* P-doped silica glass (PSG, atomic P/Si = 1/8, Si32P4O74 supercell), one CO molecule, at one cell's lowest site, centred 2.76 Å from the nearest atom of the undisturbed glass, closest contact C to O 2.68 Å, at rest: r2SCAN+rVV10 (remark: the glass is a bond-switching model) net molecular charge (Bader) -0.01 e, separation of the bonded atoms in the molecule 1.137 angstrom, maximum host-atom displacement 0.12 angstrom, glass-network distortion energy ΔE_dist 0.02 eV
* Au [Fm-3m, cubic]: PBEsol + non-self-consistent spin-orbit coupling on rescaled r2SCAN geometries (remark: not checked against measurements) bulk ballistic G/A along [111] (T = 300 K) 0.855 ×10¹⁵ S/m²
* Zr(NEtMe)4 adsorbed on bare Cu(111), coverage 0.67 per nm², intact: r2SCAN+rVV10 deformation energy of the surface 0.37 eV, molecular deformation energy on adsorption 0.98 eV, ΔE_int of the deformed adsorbate and slab -3.38 eV, non-local van der Waals contribution to the adsorption energy -1.31 eV
* amorphous In-Ga mixed oxide with a molar In-to-Ga ratio of 3:1, O atom (bonded to 1 In and 2 Ga; 2.74 Å from the defect) at an O vacancy (charge +2; the missing O was bonded to 2 In and 1 Ga; nearest metals In at 2.4 Å, In at 2.5 Å, Ga at 3.0 Å, In at 3.2 Å and Ga at 3.4 Å): LAK on r2SCAN geometries (remark: such values missed their lab check; a learned potential made the glass) ¹⁷O NMR quadrupolar coupling parameter C_Q 4.76 MHz
* C14 SrMg2 [P63/mmc, hexagonal], r2SCAN structure: PBEsol + Boltzmann transport with a constant mean free path (remark: the same calculation in r2SCAN missed its lab check) Hall carrier concentration n_H at 295 K (from the magnitude of the mean R_H) 0.793 ×10²² cm⁻³, Hall mobility μ_H at 295 K per nanometer of mean free path 4.00 cm²/(V s)
* HCl adsorbate on the Co/Si-terminated CoSi(100) facet: detailed balance with unit sticking on r2SCAN+rVV10//rev-vdW-DF2 (remark: the same calculation in rev-vdW-DF2 missed its lab check on binding energies; the slab's lower magnetic state isn't used) common logarithm of the desorption rate coefficient k_des in s⁻¹ at 200 °C 8.9, common logarithm of the desorption rate coefficient k_des in s⁻¹ at 300 °C 9.8, common logarithm of the desorption rate coefficient k_des in s⁻¹ at 400 °C 10.4
* Si(110) covered with hydrogen except at the reacting site, band of the bend of SiH bonded to three Si (2 modes per cell) at the reacting site before the step SbH3(g) → SbH2* + H* (at two bonded surface atoms (bare Si and bare Si)), 1.3 nm² cell: DFT (PBEsol) (remark: not checked against measurements) integrated IR absorption intensity per cell, polarised along the surface normal 0.7 km/mol
* amorphous In-Zn mixed oxide with a molar In-to-Zn ratio of 1:1, O vacancy (charge +1; the missing O was bonded to 4 In; nearest metals In at 1.9 Å, In at 2.2 Å, In at 2.7 Å, In at 2.7 Å and Zn at 3.1 Å): LAK on r2SCAN geometries (remark: not checked against measurements; a learned potential made the glass; it may ionize in a larger cell; this form is never the stable one in HSE06) standard deviation of the full EPR spectrum due to In, Ga and H hyperfine splittings 386.6 mT, rms EPR linewidth ΔB_rms (whole pattern, In, Ga and H hyperfine structure, top-contributing nucleus left out) 42.2 mT, fractional spin participation ratio in a supercell of approximately 160 atoms 0.061
* α-quartz SiO2, Mg(Si)-V(O) pair, charge +1, spin 1/2, about C1 symmetry, nucleus: Si with 4 O at 1.58 to 1.81 Å, part of the defect, 5.81 Å from the atom with the most spin: HSE06 hybrid DFT (remark: HSE06, which gave the structure, may spread the hole too far) Voronoi atomic spin population ρ 0.000 electrons
* gaseous ZrI3, name: zirconium triiodide: CCSD(T)//ωB97X-D3(BJ) (remark: not checked against measurements; probably a little low, as the bonds to iodine come out too short) vertical EA 1.39 eV
* bond scission of adsorbed CCF2 that gives CCF* and F* on iridium (111): rev-vdW-DF2 (remark: not checked against measurements) reaction energy for separately adsorbed reactants and products 0.75 eV
* reaction Ru(cyclo[CCHCHCHCH])(Cp)* → Ru(Cp)* + cyclo[CCHCHCHCH]* on Ru(10-15): optB88-vdW//rev-vdW-DF2 (remark: the same calculation in rev-vdW-DF2 missed its lab check) E_TS − E_IS, with the adsorbed reactant as initial state 0.70 eV
* an O vacancy near the interface of amorphous Al2O3 on amorphous In3GaZn2O8, 2.6 Å into the amorphous In3GaZn2O8 from interface 1, total charge +2, reaction: among the atoms of H in the O vacancy + H on a nearby anion, a step that breaks In-H, Zn-H and O-H and forms In-H and O-H: r2SCAN meta-GGA (remark: one path at one site in one model; a more direct path may be much lower; only H's modes are counted; not checked against measurements) ΔZPE of the forward barrier for H -0.108 eV, zero-point energy of the transition state minus that of the reactant state, with deuterium -0.076 eV, ZPE correction to the reverse activation energy (H) -0.096 eV, zero-point energy correction to the reverse barrier for deuterium -0.068 eV, zero-point energy correction to the reaction energy, with hydrogen -0.012 eV, ZPE correction to the reaction energy (D) -0.009 eV
* outward diffusion of C at the Al/Rh-terminated RhAl(110) surface, 1.3 C atoms/nm², from its most stable site up to 2.15 Å deep to that on the surface: r2SCAN+rVV10 on rescaled rev-vdW-DF2 geometries (remark: not checked against measurements; a lower route may have been missed) overall barrier height excluding zero-point energy 0.28 eV
* the gas-phase dissociative electron attachment e⁻ + Ir(Me-amd) → Ir + Me-amd⁻, Me-amd: N,N'-dimethylacetamidinato: r2SCAN-D4//ωB97X-D3(BJ) (remark: not checked against measurements; includes a large, rough spin-orbit shift) reaction threshold energy from thermochemistry at 0 K 1.45 eV
* gas-phase dissociation RhMe(CO) → Rh(CO) + CH3: CCSD(T)//ωB97X-D3(BJ) (remark: not checked against measurements; some of this molecule's thresholds have a large triples correction) D_0 2.40 eV
* Ti(CH3)(NH2)Cl3 adsorbate on the N/Ti-terminated TiN(100) facet: optB88-vdW//rev-vdW-DF2 (remark: the same calculation in rev-vdW-DF2 missed its lab check) energy of formation from Ti(s), CH4(g), HCl(g), NH3(g) and H2(g) -7.40 eV
* clean (110) surface of molybdenum, reaction MoCl5 → MoCl4* + Cl* at a full inhibitor layer of aniline (bound by aniline → C6H6N* + ½ H2; 2.6 per nm²), less one molecule per cell,, 1.54 nm² cell, gas at 10 Pa: transition-state theory on optB88-vdW//r2SCAN+rVV10 (remark: not checked against measurements; an upper limit; with estimated vibrations) log10 of the reaction probability per impingement at T = 400 °C 0.0
* neutral H atom interacting with a neutral Mg atom in vacuum, lowest electronic state found, classical scattering by the repulsive part of the potential, by centre-of-mass energy: scalar-relativistic r2SCAN (remark: not checked against measurements) momentum-transport cross section for collisions at 100 eV 0.562 Å², momentum-transport cross section for collisions at 300 eV 0.204 Å², momentum-transport cross section for collisions at 1000 eV 0.0578 Å²
* NiAl [Pm-3m], Ru on Al's site: r2SCAN + defect scattering theory (remark: not checked against measurements) specific residual resistivity (dilute limit) 12.9 μΩ cm per at.%
* dissociative ionization of gas-phase GaFBr2 by electron impact to give GaFBr⁺ + Br + 2e⁻: PBE0-D3(BJ)//ωB97X-D3(BJ) (remark: not checked against measurements) reaction threshold energy from thermochemistry at 0 K 11.94 eV
* gas-phase dissociative ionization e⁻ + SnMe(SiH3) → SnMe⁺ + SiH3 + 2 e⁻: r2SCAN-D4//ωB97X-D3(BJ) (remark: not checked against measurements) reaction threshold energy from thermochemistry at 0 K 8.92 eV
* C [Fd-3m, cubic], under a constant hydrostatic tension of 2 GPa, in tension along [111], other stresses relaxed, stress and strain counted from the hydrostatic state: DFT (PBEsol) σ_true (tension, ε = 13.3%) 86.3 GPa, σ_true (tension, ε = 13.8%) 86.0 GPa, σ_true (tension, ε = 14.4%) 85.5 GPa, σ_true (tension, ε = 15%) 80.8 GPa
* gas-phase ion-pair formation e⁻ + ZnMe(NMe2) → Zn(NMe2)⁺ + CH3⁻ + e⁻: r2SCAN-D4//ωB97X-D3(BJ) (remark: not checked against measurements) reaction threshold energy from thermochemistry at 0 K 10.30 eV
* Ni vacancy on Ni/Si-terminated δ-Ni2Si(101), ideal cut, lowest-energy termination: r2SCAN + transition-state theory with r2SCAN vibrations (remark: this method missed its lab check on pure metals' adatoms) log10 D_defect (cm²/s) at 300 °C, ⊥ [010] -14.6, log10 of the surface mass-transport diffusivity δD (cm³/s) at 100 °C across [010], stoichiometric crystal -35.7, log10 of the surface mass-transport diffusivity δD (cm³/s) at 300 °C across [010], stoichiometric crystal -26.1, log10 of the surface mass-transport diffusivity δD (cm³/s) at 400 °C across [010], stoichiometric crystal -23.4
* otherwise hydrogen-covered GaN (0001) face with a single Si atom incorporated at the closest equivalent outermost-layer site not directly bonded to the reaction center, reaction NH3(g) + CH3* → NH2* + CH4(g) (exchange with a surface group; the molecule's H atom bonds to the surface group's C atom, and the rest of the molecule stays on the surface) at a surface Ga atom, H on three top atoms in four, a neighbouring Ga bears H, 1.05 nm² cell: rev-vdW-DF2//r2SCAN+rVV10 (remark: not checked against measurements) activation energy from the adsorbed state 1.42 eV, transition-state energy relative to the separated reactants -0.30 eV, reverse barrier from the adsorbed products 0.21 eV
* InGaZnO4 (amorphous, quench rate = 270 K/ps), O atom (neighbours Ga at 1.87 Å (which has 4 O), Zn at 2.07 Å (4 O), In at 2.15 Å (5 O), In at 2.29 Å (5 O); 4.48 Å from the defect) at an O vacancy holding one H (charge 0; as H on metal; the missing O was bonded to 2 In and 1 Zn; nearest metals In at 1.8 Å, In at 2.0 Å, In at 2.6 Å, Ga at 3.2 Å and Ga at 3.3 Å): HSE06 on r2SCAN geometries (remark: a learned potential made the glass; this form is never the stable one in HSE06) local s spin magnetization inside the PAW sphere 0.005 electrons, p-projected spin density integrated over the atomic PAW sphere 0.049 electrons
* amorphous Ga-Zn mixed oxide with a molar Ga-to-Zn ratio of 5:1, Ga atom (with a share of the trapped electrons; neighbours O at 1.91, 1.96 and 1.99 Å; nearest metal Ga at 2.80 Å; 1.75 Å from the defect) at an O vacancy (charge 0; the missing O was bonded to 2 Ga and 2 Zn; nearest metals Ga at 1.5 Å, Ga at 1.7 Å, Zn at 2.5 Å, Zn at 2.6 Å and Ga at 3.3 Å): LAK ΔSCF on r2SCAN geometries (remark: not checked against measurements; a learned potential made the glass) Ga 2p core-level binding energy shift relative to the Ga average in the defect-free film 0.10 eV
* F on O's site in amorphous In-Ga oxide (In:Ga = 2:1), charge +1, as a fluoride ion, with F bonded to Ga at 1.92 Å, In at 2.24 Å: r2SCAN meta-GGA (remark: a learned potential made the glass) ω_max of the defect (harmonic, host fixed) 410 1/cm, Bader charge of that F -0.79 e
* niobium rhenium silicide (NbReSi) [P-62m, hexagonal], r2SCAN structure: PBEsol + Boltzmann transport with a constant mean free path (remark: the same calculation in r2SCAN missed its lab check; so anisotropic that a polycrystal's value can lie far from the mean) weak-field ordinary Hall coefficient at 295 K with the magnetic field along the a axis 0.837 ×10⁻¹⁰ m³/C, ordinary Hall coefficient R_0 in the low-field limit (T = 295 K, H ∥ c, negative for electrons) 0.178 ×10⁻¹⁰ m³/C, low-field ordinary Hall constant at 295 K, averaged over field directions (positive if hole-like) 0.617 ×10⁻¹⁰ m³/C
* niobium silicide (NbSi2) [P6222, hexagonal]: PBEsol + defect scattering theory (remark: not checked against measurements; this defect holds the excess only above a site fraction of about 4e-08 at 400 °C) residual resistivity increase per atomic percent of excess Si in the dilute limit, with Si antisites displaced off-centre from the Nb site accommodating the off-stoichiometry 56.8 μΩ·cm
* amorphous indium gallium zinc oxide with an atomic ratio of In:Ga:Zn = 5:1:3, O atom (bonded to 2 In and 2 Zn; 3.65 Å from the defect) at an O vacancy holding one H (charge -1; as H on metal; the missing O was bonded to 1 Ga and 2 Zn; nearest metals In at 1.6 Å, In at 1.8 Å, Zn at 1.9 Å, Zn at 3.5 Å and In at 3.6 Å): LAK on r2SCAN geometries (remark: such values missed their lab check; a learned potential made the glass; it may ionize in a larger cell; metals trap two of the electrons, and in HSE06 such forms are almost never as stable as charge +1) ¹⁷O NMR quadrupolar coupling parameter C_Q 0.73 MHz